According to MEAM (force field), FeCoNi₂ [Pmm2] (-3% (001) biaxial strain, out-of-plane dimension fixed) has an energy relative to the unstrained cell of 30.67 meV/atom and a mean in-plane stress, positive in tension of -15.71 GPa.

At the DFT-PBE level, a two-dimensional structure of PbGeCTe (strained -2% along both in-plane axes) shows an energy relative to the unstrained cell of 15.00 meV/atom and a mean in-plane stress, positive in tension of -5.082 N/m.

At the PET-OMAD-S (machine-learned potential) level, Pt₂Pd₂GeSi₃ [Pm] (-1% (001) biaxial strain) shows an energy relative to the unstrained cell of 2.165 meV/atom and a mean in-plane stress, positive in tension of -2.223 GPa.

At the GFN1-xTB (tight binding) level, GaIn₅N₆ [P3m1] (+2.4% axial strain in the [0001] direction) shows an energy relative to the unstrained cell of 3.220 meV/atom and a uniaxial stress, positive in tension of 2.644 GPa.

According to GFN1-xTB (tight binding), TiO₂ [P3₂21] (+0.8% (0001) biaxial strain) has an energy relative to the unstrained cell of 0.399 meV/atom and a mean in-plane stress, positive in tension of 0.474 GPa.

At the DFT (LDA) level, ScZnAlO₄ [R3m] (+0.75% (0001) biaxial strain) shows an energy relative to the unstrained cell of 1.080 meV/atom and a mean in-plane stress, positive in tension of 2.417 GPa.

At the DFT (r2SCAN) level, KCdSb [P4/nmm] (+0.75% axial strain in the [110] direction) shows an energy relative to the unstrained cell of 0.216 meV/atom and a uniaxial stress, positive in tension of 0.257 GPa.

At the PBE+D3(BJ) level, BeBr₂ [Ibam] (-3.6% axial strain in the [001] direction) shows an energy relative to the unstrained cell of 5.220 meV/atom and a uniaxial stress, positive in tension of -1.670 GPa.

According to DFT-PBE, Zn₃InAlO₆ [R3m] (+1% (0001) biaxial strain) has an energy relative to the unstrained cell of 1.809 meV/atom and a mean in-plane stress, positive in tension of 2.378 GPa.

According to PET-OMat-S (machine-learned potential), HfTaNb2N4 [Pmm2] (-1% biaxial strain in the (001) plane) has an energy relative to the unstrained cell of 4.330 meV/atom and a mean in-plane stress, positive in tension of -6.351 GPa.

At the DFT (LDA) level, hexagonal Y₂O₃ [P3̄m1] (-2% (101̄0) biaxial strain) shows an energy relative to the unstrained cell of 5.450 meV/atom and a mean in-plane stress, positive in tension of -3.398 GPa.

At the DFT-PBEsol level, InGaMgO₄ [R3m] (+3% (0001) biaxial strain) shows an energy relative to the unstrained cell of 15.89 meV/atom and a mean in-plane stress, positive in tension of 7.158 GPa.

According to MACE-MPA-0 (machine-learned potential), rhombohedral LaAlO₃ (+1.5% axial strain in the [112̄0] direction) has an energy relative to the unstrained cell of 2.006 meV/atom and a uniaxial stress, positive in tension of 4.039 GPa.

At the PET-OMAD-S (machine-learned potential) level, Cd2Bi2S4IBr [Cm] (+3.6% biaxial strain in the (001) plane, other dimensions held) shows an energy relative to the unstrained cell of 16.52 meV/atom and a mean in-plane stress, positive in tension of 2.591 GPa.

According to PET-OMat-S+D3(BJ) (machine-learned potential), Sr₂InTaO₆ [C2/m] (+1% (100) biaxial strain) has an energy relative to the unstrained cell of 2.452 meV/atom and a mean in-plane stress, positive in tension of 2.852 GPa.

According to SCAN, calcite-type ScBO₃ (+2.4% shear deformation between [0001] and [11̄00]) has an energy relative to the unstrained cell of 1.554 meV/atom and a shear stress of 2.045 GPa.